Computed values

CaAg in Pm-3m / DFT (r2SCAN) / imaginary part of the interband dielectric function at 0.5 eV 1.0 / imaginary part of the interband dielectric function at 0.75 eV 1.7 / imaginary part of the interband dielectric function at 1 eV 2.9 / imaginary part of the interband dielectric function at 1.25 eV 4.6 / imaginary part of the interband dielectric function at 1.5 eV 6.8 / imaginary part of the interband dielectric function at 2 eV 7.5
Hf2Ru5B2As in P4/mbm / DFT (r2SCAN) / imaginary part of the interband dielectric function at 3 eV 22 / imaginary part of the interband dielectric function at 5 eV 13
ytterbium(II) fluoride (YbF2) in P42/mnm / DFT (r2SCAN) / imaginary part of the interband dielectric function at 3 eV 2.7 / imaginary part of the interband dielectric function at 5 eV 0.31
Ir2CrAl in I4/mmm / DFT (r2SCAN) / imaginary part of the interband dielectric function at 3 eV 21 / imaginary part of the interband dielectric function at 5 eV 10